First-principles data

According to GGA-PBE, ScBC in P63/mmc has a bulk modulus of 223 GPa. At the r2SCAN meta-GGA level, TiVGe in I4/mmm shows a bulk modulus of 160 GPa. According to r2SCAN+rVV10, TiCrAs in P-62m has a bulk modulus of 128 GPa. According to r2SCAN meta-GGA, KNaTiO3 in C2/c has a bulk modulus of 67 GPa. According to r2SCAN meta-GGA, VSiP in C2/m has a bulk modulus of 139 GPa. According to GGA-PBE, A15 V3Ga has a bulk modulus of 170 GPa. According to r2SCAN meta-GGA, ScMgAg in P-62m has a bulk modulus of 69 GPa. According to GGA-PBE, Sc2Be17 in R-3m has a bulk modulus of 114 GPa. According to r2SCAN+rVV10, SrCuScS3 in Cmcm has a bulk modulus of 70 GPa. According to r2SCAN meta-GGA, ordered Rb0.5Li2.5As in R-3m has a bulk modulus of 27 GPa. At the r2SCAN+rVV10 level, Cu3MgBr5 in P1 shows a bulk modulus of 30 GPa. At the r2SCAN meta-GGA level, Zr2Ni9Ir in P-4m2 shows a bulk modulus of 211 GPa. According to r2SCAN meta-GGA, ordered Na0.4Li0.6TaS2 in R3m has a bulk modulus of 90 GPa. According to r2SCAN meta-GGA, NbCo2Si2 in I4/mmm has a bulk modulus of 223 GPa. At the r2SCAN+rVV10 level, Hg2SnSe4 in P-42m shows a bulk modulus of 34 GPa. At the r2SCAN meta-GGA level, GdCo3B2 in P6/mmm shows a bulk modulus of 205 GPa.